Simulation summary

crystal, symmetry, case, theory, remark, result
orthorhombic Hf2Si2CGe3, Cmm2, -, PET-OMAD-S (machine-learned potential), -, formation energy per atom 0.14 eV per atom
orthorhombic Ag3PSe4, Pmn2_1, under biaxial strain of -3% in the (001) plane, HSE06, doubtful: this method may have relaxed the cell to another structure than the given one, V/N 24.5 Å³/atom
MoNi7, Fm-3m, -4.5% biaxial strain in the (001) plane, r2SCAN, -, density ρ 9.838 g/cc; mean nearest-neighbor separation 2.391 angstrom; min. Mo–1NN distance 2.391 angstrom; largest Mo–ligand distance in the first coordination shell 2.521 angstrom; lattice strain Δd/d0 of the (001) planes 5.634 %
orthorhombic Hf2PbSrO6, Pmma, "Pmma site ordering, fraction of unlike pairs = 67%", LDA, doubtful: it includes the strain energy of another functional's geometry, ΔE relative to the Imm2 configuration 0.070 meV per atom
orthorhombic Ge5Si4C, Imm2, under biaxial strain of +1.5% in the (001) plane, r2SCAN, -, electronic DOS in a window of about ±0.2 eV centered on the Fermi energy 0.034 states/eV per atom; energy difference ΔE with respect to the unstrained lattice 4.496 meV per atom; mean in-plane stress (negative in compression) 2.537 GPa
Mg2Be2ZnTe5, R3m, at 0.5 GPa, HSE06, -, theoretical band gap 0.00 eV
hexagonal Bi3La5, P6_3/mcm, -, PBEsol, -, formation energy per atom -0.86 eV per atom
orthorhombic ordered Ta0.5Nb0.5Mo7, Cmmm, -, MACE-MPA-0 (machine-learned potential), -, formation energy per atom -0.05 eV per atom
r-BN, R3m, -, LDA, -, electron effective mass m* 0.50 m0
hexagonal Zr3N, P6_322, -, r2SCAN, -, bulk modulus B 142 GPa
Rb2TeBr2Cl2I2, C2/m, -4.5% uniaxial strain along [010], r2SCAN, doubtful, electron effective mass m* 0.48 m0
tetragonal Ag6TaMg, P4/mmm, same cell size and shape as MgTaPd6, HSE06, -, electronic DOS in a window of about ±0.2 eV centered on the Fermi energy 0.414 states/eV per atom
Y4TiP5, I4/m, -, r2SCAN, -, electronic DOS in a window of about ±0.2 eV centered on the Fermi energy 0.281 states/eV per atom
tetragonal ordered Hf0.5Ti0.5GeO4, I-4, "+1.6% equibiaxial strain in (001), other strain components zero", HSE06, -, theoretical smallest valence-to-conduction band gap at the same k-point 4.170 eV; median optical transition energy E_med 9.240 eV
trigonal ZnFe8Nb3, P3m1, -, r2SCAN, not the ground state, magnetization M 1.15 μB/atom
NbTe2, Pa-3, -, rev-vdW-DF2, -, electronic DOS in a window of about ±0.4 eV centered on the Fermi energy 1.368 states/eV per atom; energy relative to the C2/m phase 402.5 meV per atom